Computed values

compound, system, theory, remark, result
low-density amorphous InGaZnO4 (4.75 g/cm³), "In atom (neighbours O at 2.09, 2.09, 2.12, 2.13 and 2.23 Å; nearest metal Ga at 2.98 Å; 2.83 Å from the defect) at interstitial H (charge 0; as H on metal; nearest metals Zn at 1.7 Å, In at 2.6 Å, In at 2.8 Å, In at 3.0 Å and Ga at 3.2 Å)", HSE06 on r2SCAN geometries, a learned potential made the glass; the structure isn't a minimum in HSE06; this form is never the stable one in HSE06, s-projected atomic spin population (PAW sphere) -0.002 electrons; p-projected spin density integrated over the atomic PAW sphere -0.002 electrons; nd↑ − nd↓ in the atom's PAW sphere 0.000 electrons
a-In–Ga–Zn–O with cation ratio In:Ga:Zn = 1:3:6, "Zn atom (neighbours O at 1.85, 1.86 and 1.98 Å; nearest metal Zn at 2.73 Å; 2.29 Å from the defect) at an O vacancy (charge +1; the missing O was bonded to 1 Ga and 2 Zn; nearest metals Zn at 1.7 Å, Ga at 1.7 Å, Zn at 2.3 Å, Zn at 2.6 Å and Ga at 3.3 Å)", HSE06 on r2SCAN geometries, a learned potential made the glass; this form is never the stable one in HSE06, s-projected atomic spin population (PAW sphere) -0.001 electrons; p-projected spin density integrated over the atomic PAW sphere 0.000 electrons; nd↑ − nd↓ in the atom's PAW sphere 0.004 electrons
a-In–Ga–Zn–O with cation ratio In:Ga:Zn = 2:3:1, "In atom (neighbours O at 2.11, 2.14, 2.31, 2.41 and 2.57 Å; nearest metal Zn at 3.01 Å; 1.86 Å from the defect) with the most spin in its sphere at an O vacancy (charge +1; the missing O was bonded to 2 In, 1 Ga and 1 Zn; nearest metals In at 1.9 Å, Zn at 2.2 Å, In at 2.4 Å, Ga at 2.6 Å and Ga at 3.7 Å)", LAK on r2SCAN geometries, a learned potential made the glass; it may ionize in a larger cell; this form is never the stable one in HSE06, s-projected atomic spin population (PAW sphere) 0.200 electrons; p-projected spin density integrated over the atomic PAW sphere 0.080 electrons; nd↑ − nd↓ in the atom's PAW sphere -0.004 electrons
amorphous Ga-Zn-O with Ga:Zn = 1:1, "O atom (neighbours Ga at 1.82 Å (which has 3 O), Ga at 1.88 Å (4 O), Zn at 2.04 Å (4 O); 3.07 Å from the defect) at an O vacancy (charge +1; the missing O was bonded to 2 Ga and 1 Zn; nearest metals Ga at 1.9 Å, Zn at 2.2 Å, Ga at 2.9 Å, Ga at 3.0 Å and Ga at 3.6 Å)", DFT (r2SCAN), a learned potential made the glass; this form is never the stable one in HSE06, s-projected atomic spin population (PAW sphere) 0.005 electrons; p-projected spin density integrated over the atomic PAW sphere 0.080 electrons
amorphous In-Ga-Zn oxide (In:Ga:Zn = 1:4:1), "In atom (neighbours O at 2.05, 2.05, 2.16, 2.19, 2.20 and 2.56 Å; nearest metal Ga at 3.02 Å; 4.53 Å from the defect) at an O vacancy (charge +1; the missing O was bonded to 2 Ga; nearest metals Ga at 1.9 Å, Ga at 2.4 Å, Zn at 2.7 Å, Ga at 2.9 Å and Zn at 3.0 Å)", DFT (r2SCAN), a learned potential made the glass; this form is never the stable one in HSE06, s-projected atomic spin population (PAW sphere) 0.004 electrons; p-projected spin density integrated over the atomic PAW sphere 0.000 electrons; nd↑ − nd↓ in the atom's PAW sphere 0.001 electrons
a-In–Ga–Zn–O with cation ratio In:Ga:Zn = 1:3:2, "In atom (neighbours O at 2.04, 2.07, 2.11, 2.15 and 2.34 Å; nearest metal Ga at 3.25 Å; 5.06 Å from the defect) at an O vacancy (charge +1; the missing O was bonded to 1 In and 2 Zn; nearest metals In at 2.0 Å, Zn at 2.0 Å, Zn at 2.5 Å, In at 3.4 Å and In at 3.4 Å)", LAK on r2SCAN geometries, a learned potential made the glass; this form is never the stable one in HSE06, s-projected atomic spin population (PAW sphere) 0.001 electrons; p-projected spin density integrated over the atomic PAW sphere 0.000 electrons; nd↑ − nd↓ in the atom's PAW sphere 0.000 electrons